Computed values

CuNb₃ in No. 65; PET-OMAD-S (machine-learned potential); compression modulus: 153 GPa
ZnCsP in No. 194; PBEsol; mh* (harmonic average over directions): 0.187 m₀; GH: 26.11 GPa; Hill Young's modulus EH: 63.87 GPa; elastic stiffness constant C11: 99.32 GPa; elastic stiffness constant C12: 28.84 GPa